First-principles data

Q: What does r2SCAN+rVV10 give for monoclinic C11H16Cl2N2OPd [C2, #5]?
A: The mean Bader basin volume (N) is 11.1 Å³, the mean Bader basin volume (H) is 6.2 Å³, the mean Bader basin volume (Pd) is 19.7 Å³, the mean Bader basin volume (C) is 9.0 Å³, the mean Bader basin volume (O) is 13.5 Å³ and the mean Bader basin volume (Cl) is 31.9 Å³.

Task: estimate the r2SCAN+rVV10 result for monoclinic C7H3N4I [P21, #4].
Answer: mean Bader basin volume (C) 10.1 Å³, mean Bader basin volume (H) 6.4 Å³, mean Bader basin volume (N) 15.1 Å³ and mean Bader basin volume (I) 41.3 Å³

Task: estimate the r2SCAN meta-GGA result for monoclinic Ca3Cu2Ge4 [C2/m, #12].
Answer: mean Bader basin volume (Ca) 14.4 Å³, mean Bader basin volume (Cu) 19.9 Å³ and mean Bader basin volume (Ge) 27.1 Å³

Task: estimate the r2SCAN meta-GGA result for hexagonal AuC2Sc4Si [P-6m2, #187].
Answer: mean Bader basin volume (Sc) 10.3 Å³, mean Bader basin volume (Au) 27.4 Å³, mean Bader basin volume (Si) 27.9 Å³ and mean Bader basin volume (C) 17.7 Å³

Q: What does r2SCAN meta-GGA give for orthorhombic Al2O3 [Pnnm, #58]?
A: The mean Bader basin volume (Al) is 3.6 Å³ and the mean Bader basin volume (O) is 19.0 Å³.

Task: estimate the r2SCAN+rVV10 result for tetragonal La2OScY [P4/mmm, #123].
Answer: mean Bader basin volume (La) 30.3 Å³, mean Bader basin volume (Y) 24.4 Å³, mean Bader basin volume (Sc) 29.1 Å³ and mean Bader basin volume (O) 12.9 Å³

Task: estimate the r2SCAN meta-GGA result for monoclinic CuMgZn11 [C2/m, #12].
Answer: mean Bader basin volume (Mg) 6.9 Å³, mean Bader basin volume (Cu) 14.1 Å³ and mean Bader basin volume (Zn) 15.4 Å³

Q: What does r2SCAN meta-GGA give for orthorhombic CuKO2Pd [Imma, #74]?
A: The mean Bader basin volume (K) is 20.8 Å³, the mean Bader basin volume (Cu) is 18.5 Å³, the mean Bader basin volume (Pd) is 18.6 Å³ and the mean Bader basin volume (O) is 13.0 Å³.

Q: What does r2SCAN meta-GGA give for monoclinic AsS2Sc4Si [P2/m, #10]?
A: The mean Bader basin volume (Sc) is 11.0 Å³, the mean Bader basin volume (Si) is 28.8 Å³, the mean Bader basin volume (As) is 28.8 Å³ and the mean Bader basin volume (S) is 26.1 Å³.

Q: What does r2SCAN meta-GGA give for orthorhombic FO2Sr3 [Cmcm, #63]?
A: The mean Bader basin volume (Sr) is 26.8 Å³, the mean Bader basin volume (O) is 20.3 Å³ and the mean Bader basin volume (F) is 16.1 Å³.

Task: estimate the r2SCAN+rVV10 result for tetragonal AtOU [P4/nmm, #129].
Answer: mean Bader basin volume (U) 21.0 Å³, mean Bader basin volume (O) 12.4 Å³ and mean Bader basin volume (At) 45.5 Å³

Task: estimate the r2SCAN meta-GGA result for TiVGeN [P-3m1].
Answer: mean Bader basin volume (Ti) 9.3 Å³, mean Bader basin volume (V) 9.2 Å³, mean Bader basin volume (Ge) 19.9 Å³ and mean Bader basin volume (N) 10.7 Å³